adsorbate-free GaN(10-10), reaction NH3(g) → NH2* + H* (dissociative adsorption; NH2 goes to the Sc atom and H to the N atom) at two bonded surface atoms (bare Sc and bare N), 1.32 nm² surface cell by r2SCAN+rVV10 => N-Sc distance at the transition state (a bond that the reaction forms) 2.17 Å, H-N distance at the transition state (a bond that the reaction forms) 1.34 Å, N-H distance at the transition state (a bond that the reaction breaks) 1.32 Å, lower bound on the transition state's imaginary frequency 1371 cm-1